{"formula": "AuCoF6", "sg": "P-1, No. 2", "case": "two-dimensional crystal, layer count 3", "xc": "DFT (r2SCAN)", "theoretical band gap Eg [eV]": 1.26}
{"formula": "CoNi2Si4Ti2", "sg": "P3m1, No. 156", "case": "neutral Ni on the Co site, 36-atom supercell, referenced to the pure elements", "xc": "hybrid DFT (HSE06)", "remark": "doubtful: it includes the strain energy of another functional's geometry", "defect formation energy [eV]": -0.69}
{"formula": "Au2Ge2Sr", "sg": "Cmme, No. 67", "case": "As incorporated on the Ge sublattice (4-fold site), 1-in-12 replacement", "xc": "hybrid DFT (HSE06)", "average DOS within approximately ±0.4 eV of the Fermi level [states/eV per atom]": 0.332}
{"formula": "K2CrOF5", "sg": "Cmcm", "case": "S substituting for F (site 2 of 3), 5% S", "xc": "r2SCAN+rVV10", "remark": "doubtful", "theoretical maximum bandgap in the neighbourhood of the Fermi energy [eV]": 0.505}
{"formula": "Al3GaS6", "sg": "Cm", "xc": "DFT-LDA", "remark": "doubtful: it includes the strain energy of another functional's geometry", "ΔEf [eV/atom]": -1.05}
{"formula": "Pb5Sn2Se2Te5", "sg": "Cm", "case": "Na substituting for Pb (site 5 of 5), 1 in 15", "xc": "hybrid DFT (HSE06)", "remark": "doubtful: it includes the strain energy of another functional's geometry", "energy of substitution [eV]": -0.54}
{"formula": "CdPb2S3", "sg": "Imm2, No. 44", "xc": "PET-MAD-S 1.6 (machine-learned potential)", "ΔEf [eV/atom]": -0.70}
{"formula": "AlInScY", "sg": "P4mm, No. 99", "case": "neutral Y on the In site, 32-atom supercell, referenced to the pure elements", "xc": "DFT (r2SCAN)", "defect formation energy [eV]": 1.18}
{"formula": "Cd4O2SeS", "sg": "I-4", "xc": "r2SCANh", "theoretical band gap Eg [eV]": 1.04}
{"formula": "Se10SnZr4", "case": "Sc incorporated on the Zr sublattice (site 1 of 2) in a sheet, doped with 25% scandium", "xc": "mBEEF", "remark": "doubtful", "E_vac − EF [eV]": 6.63}
{"formula": "InY2Zn", "case": "(110) slab, t ≈ 8 Å, outermost In atoms replaced with Ga", "xc": "DFT (r2SCAN)", "average DOS within approximately ±0.2 eV of the Fermi level [states/eV per atom]": 0.766}
{"formula": "NaMg2AlS4", "sg": "I-42m", "case": "(100) surface, 6.0 Å film", "xc": "BLYP", "EA [eV]": 3.46}
{"formula": "AsGe3La2Pd4", "sg": "P4mm, No. 99", "case": "neutral Ge vacancy (site 3 of 3), 30-atom supercell", "xc": "hybrid DFT (HSE06)", "average DOS within approximately ±0.4 eV of the Fermi level [states/eV per atom]": 0.428}
{"formula": "IrRu3", "sg": "P-6m2, No. 187", "xc": "DFT (r2SCAN)", "lattice parameter a [Å]": 2.712, "length of lattice vector c [Å]": 8.582, "mass per unit volume [g/cm3]": 15.05, "average nearest-neighbor distance ⟨dNN⟩ [Å]": 2.639, "separation of the closest pair of atoms [Å]": 2.621}
{"formula": "(11-20)-oriented AgCo2Cu surface", "sg": "R3m, No. 160", "case": "d_slab = 6.5 Å", "xc": "DFT (PBEsol)", "average DOS within approximately ±0.2 eV of the Fermi level [states/eV per atom]": 0.771, "electron spin polarization in an energy window around EF [%]": -62.51, "largest local magnetic moment (spin contribution) [μ_B]": 1.885}
{"formula": "PdPt3Si4Zr2", "sg": "P-4m2, No. 115", "xc": "MS1", "average DOS within approximately ±0.4 eV of the Fermi level [states/eV per atom]": 0.367}
{"formula": "GeMg2PtSr", "sg": "I4mm, No. 107", "xc": "DFT (PBEsol)", "frequency of the lowest Γ-point optical mode (negative values denote imaginary frequencies) [1/cm]": 83.67}
{"formula": "CaINSr", "sg": "P-6m2, No. 187", "case": "neutral I vacancy (next to 6 Sr), 32-atom supercell", "xc": "vdW-DF-cx", "remark": "doubtful: a missing or small moment may come from starting with too little spin, or none", "net spin magnetization integrated over the cell [μ_B]": 0.000, "largest local magnetic moment (spin contribution) [μ_B]": 0.000}
{"formula": "(110)-oriented Co4NbTi5 surface", "sg": "P4/mmm, No. 123", "case": "d_slab = 6.3 Å", "xc": "DFT (r2SCAN)", "remark": "doubtful", "specific surface energy [J m-2]": 2.23}
{"formula": "Cr2B", "sg": "I4/mcm", "xc": "HISS", "average DOS within approximately ±0.4 eV of the Fermi level [states/eV per atom]": 0.359}
{"formula": "FeCo2Pt5Ni2", "sg": "P2/m", "case": "(110) surface, 9.2 Å film", "xc": "hybrid DFT (HSE06)", "average DOS within approximately ±0.2 eV of the Fermi level [states/eV per atom]": 0.267, "electron spin polarization in an energy window around EF [%]": -6.27, "largest local magnetic moment (spin contribution) [μ_B]": 3.597}
{"formula": "Co3MnNi3", "sg": "P63/m, No. 176", "xc": "hybrid DFT (HSE06)", "magnetic moment [Bohr magnetons per atom]": 1.66}
{"formula": "Mo3SnS7Te", "sg": "P3m1", "xc": "DFT-LDA", "average DOS within approximately ±0.4 eV of the Fermi level [states/eV per atom]": 0.102}
{"formula": "Dion–Jacobson BiCsNb2O7", "case": "P incorporated on the O sublattice (site 4 of 4), 1-in-28 replacement", "xc": "DFT (PBEsol)", "net spin magnetization integrated over the cell [μ_B]": 1, "largest local magnetic moment (spin contribution) [μ_B]": 0.363}